Simulation summary

compound	system	theory	vertical height h between the lowest and highest atoms [angstrom]	average outward relaxation of the first-neighbor shell around the defect [angstrom]	displacement d$_{max}$ of the most displaced host atom [angstrom]
Sb$_2$Te$_5$	neutral vacant Te site (3-fold site) in a sheet, supercell size: 35 atoms	GGA-PBEsol	4.525	-0.032	0.480
Ga4TeSeS2	neutral Ga vacancy (next to 1 Ga, 2 S and 1 Se) in a sheet, 32-atom cell	GGA-PBEsol	5.251	-0.296	1.307
V$_2$Sn$_2$S$_3$Se$_5$	neutral vacant Se site (site 1 of 5) in a sheet, supercell size: 36 atoms	r2SCAN meta-GGA	3.343	0.237	0.347
WMoSSe$_3$	neutral vacant Se site (site 1 of 3) in a sheet, supercell size: 36 atoms	HSE06 hybrid DFT	3.392	-0.032	0.116